Formula, Symmetry, System, Functional, Bulk modulus [GPa]
InTaO3, "Pm-3m, no. 221", -, r2SCAN, 206
UNbC2, R-3m, -, r2SCAN, 217
Ag5Fe4Ga3Se12, I-4, -, r2SCAN, 59
EuMg2Au4, "I4/mmm, no. 139", -, r2SCAN, 85
In4SbAs3, "Pmn21, no. 31", -, r2SCAN+rVV10, 56
Pt8Cu3Ag5, "R-3m, no. 166", -, r2SCAN+rVV10, 204
Ba2SnSe3F2, "Pnma, no. 62", -, r2SCAN+rVV10, 43
BaZr2GeO, P4/nmm, -, r2SCAN, 84
Co4P3S, "Pm, no. 6", -, r2SCAN+rVV10, 175
Ti5TaBi2, "P4/mmm, no. 123", -, r2SCAN, 119
GeTaSe2, "P-6m2, no. 187", -, r2SCAN+rVV10, 73
VCr2B4, "Immm, no. 71", spin-paired calculation, r2SCAN, 312
Li2TlBiMgSe4, "R3m, no. 160", -, r2SCAN, 35
RbKMgSiTe2Se2, "Cmm2, no. 35", -, r2SCAN+rVV10, 23
Cs8NbMo3O16, "P-1, no. 2", -, r2SCAN+U, 21
HfZrBeGe3Se, P4/nmm, -, r2SCAN, 119
Ga2Ge2O7, "C2/m, no. 12", -, PBEsol, 156
Cs2Cu6P5, "I4/mmm, no. 139", -, r2SCAN, 48
TaW2Au, "P4/nmm, no. 129", -, r2SCAN, 260
Ta4VSi3, "I4/mcm, no. 140", -, r2SCAN, 225
Ag3Hg, "Amm2, no. 38", -, r2SCAN, 92
orthorhombic lanthanum titanium trioxide, -, -, r2SCAN, 172
Fe2CoSn3, "Cmmm, no. 65", -, r2SCAN, 94
Ba3La4Ge13, Cmcm, -, r2SCAN, 51